Q: What does HSE06@PBE give for GeSi3 (P2/m) (remark: doubtful: a single step from semilocal orbitals may not be sound here)?
A: The computed band gap is 0.74 eV.